Crystal	Space group	System	Theory	Shortest interatomic distance involving Cd [Å]
CdZnO2	Cm, No. 8	space group Cm (form 1) before optimization	r2SCAN meta-GGA	2.141